DFT results

[PBEsol] Pt2AuCu in R-3m, (10-10) surface, 8.0 Å film: WF = 5.4 eV
[LDA] monoclinic La₄GeSb in P2₁/m, no. 11, (100) face, slab thickness = 12.2 Å: WF = 2.7 eV
[HSE06] Nb5Ru6Pd in Immm, (010) surface, 10.1 Å film: WF = 3.9 eV
[HSE06] rhombohedral V₂Mo₂Al₃ in R3̄m, no. 166, (0001) face, slab thickness = 6.1 Å: WF = 4.3 eV
[PBEsol] LaIrIn4 in Pmma, (001) surface, 14.9 Å film: WF = 3.4 eV
[PBEsol] hexagonal Hf₂Si in P6̄2m, no. 189, (101̄0) face, slab thickness = 18.8 Å: WF = 3.9 eV
[r²SCAN+SOC] monoclinic La₃Pt₂Si₄ in C2/m, no. 12, (110) face, slab thickness = 7.8 Å: WF = 3.5 eV
[vdW-DF-C09] CaIrP, (100) slab, thickness ≈ 8 Å, indices referred to the ordered cell: WF = 2.9 eV